First-principles data

Calculations on a surface O atom (bonded to 2 Al, and to Co of the adsorbate; accepting an H bond from O; 0.1 Å below the adsorbate-free surface's top heavy atom) beside the adsorbed product of the step O-H* + CoCp(CO)2 → O-Co(CO)2* + CpH on hydroxylated (0001) surface of α-Al2O3 with a bridging OH density of 15.3 nm⁻² (surface coverage 0.73 nm⁻²) with r2SCAN ΔSCF on r2SCAN+rVV10 geometries (remark: its lab check passed, but had no case like this; the product may have lower forms) yield a core-level O 1s binding energy (from the vacuum level of the adsorbate-free surface, calibrated to one measured line) of 533.65 eV, a core-level O 1s binding-energy shift (relative to the substrate's own line) of -0.59 eV, an initial-state part of the O 1s shift (relative to the substrate's own line) of -0.23 eV and a final-state (screening) part of the O 1s shift (relative to the substrate's own line) of -0.36 eV.
Calculations on the complex formed by Hf substituting for Si and C substituting for Si (Hf_Si–C_Si) in β-trisilicon tetranitride (q = -1, S = 1/2, approximate Cs symmetry) with PBEsol on HSE06 geometries yield a net spin on all the C atoms of 0.54 electrons, a net spin on all the Hf atoms of 0.04 electrons, a net spin on all the N atoms of 0.27 electrons and a net spin on all the Si atoms of 0.15 electrons.